Computed values

- CoIr₂NiSi₂ (I4̄): r2SCAN+rVV10 density of states within about 0.4 eV of the Fermi level 0.713 states/eV per atom, energy of mixing from Ir3NiSi2 and Co3NiSi2 in the P-4m2 structure 21.35 meV/atom
- VTaGe₄ (C2/m), at 20 GPa: LDA density of states within about 0.2 eV of the Fermi level 0.306 states/eV per atom
- BaTiN2 (P4/nmm): PET-OMAD-S (machine-learned potential) formation energy -1.42 eV/atom
- Hf₂FeRh (P4/mmm): WC magnetic moment 0.18 μB/atom
- Na2ThSnS4 (P2/m): PET-MAD-S 1.6 (machine-learned potential) shear modulus (Hill average) 26.95 GPa, Young's modulus (Hill average) 66.53 GPa, Poisson's ratio (Hill average) 0.234, longitudinal speed of sound in a polycrystal 4.173 km/s, transverse speed of sound in a polycrystal 2.459 km/s, elastic Debye temperature 279.5 K
- Re3S4SeTe (Cm): SCAN density of states within about 0.4 eV of the Fermi level 0.373 states/eV per atom
- Sr₂CdO₃ (I4/mmm), at 8 GPa: PBEsol theoretical band gap 1.73 eV
- In₄P₃Sb (I4̄2m): PET-OMat-S (machine-learned potential) lowest optical phonon at the zone centre (negative if imaginary) 57.86 cm⁻¹, mean lattice thermal conductivity at 300 K 16.20 W/(m K), lattice thermal conductivity across the c axis at 300 K 16.99 W/(m K), lattice thermal conductivity along the c axis at 300 K 14.62 W/(m K), mean lattice thermal conductivity at 300 K with a single isotope of each element 16.30 W/(m K)
- SrMn₂Sn₂ (I4/mmm): PET-OMat-S (machine-learned potential) (remark: doubtful: the cell is unstable against strain in DFT) bulk modulus 38 GPa
- In3Al3N5As (P3m1): LDA density of states within about 0.4 eV of the Fermi level 0.162 states/eV per atom
- Pb₃HgSTe₃ (R3m): HSE06 formation energy -0.36 eV/atom
- MgZrIrIn (F4̄3m), +1.5% uniaxial strain along [110]: PBEsol lowest optical phonon at the zone centre (negative if imaginary) 124.9 cm⁻¹